Simulation summary

silanol-terminated SiO2 (α-cristobalite, (101) face) with 4.9 single ≡Si–OH sites per nm², adsorbed product of the step O-Sn(NMe2)3* + H → O-Sn(NMe2)2* + HNMe2 (earlier: Sn(NMe2)4 binds at O-H and loses NMe2 as HNMe2), coverage 0.61 per nm² | r2SCAN on r2SCAN+rVV10 geometries (remark: the product may have lower forms) | vacuum level with the adsorbate relative to that of the adsorbate-free surface: -0.91 eV
monoclinic HfO2 (P21/c), interstitial F, net spin 1 μB at charge 0 and 0 μB at charge -1, in a metastable form at charge 0 | DFT (r2SCAN) (remark: this method missed its lab check) | acceptor ionization energy (0/−): 0.58 eV | (0/−) CTL below the CBM: 4.01 eV
a-InGaZnO4 at a low density of 5.24 g/cm³, O atom (bonded to 2 In and 2 Zn; 3.61 Å from the defect) at an O vacancy holding two H (charge +2; as one H on metal and a hydroxyl; the missing O was bonded to 2 Ga and 2 Zn; nearest metals Ga at 1.8 Å, Ga at 1.9 Å, Zn at 2.6 Å, Zn at 3.4 Å and Zn at 3.6 Å) | DFT (r2SCAN) (remark: not checked against measurements; a learned potential made the glass; includes a lasting rearrangement of the glass; without the cell's charged background, about 0.2 eV higher per unit of positive charge; with the core hole its sign may differ) | initial-state oxygen 1s core-electron binding energy minus its mean value in the film without defects: 0.09 eV | initial-state oxygen 1s core-electron binding energy minus that of the same atom without the defect: -0.07 eV